Gd₆O₁₂Te (No. 148); r²SCAN; mean atomic volume: 14.2 Å3/atom
Cl₅Fe₃O (No. 8); r²SCAN+rVV10; mean atomic volume: 19.8 Å3/atom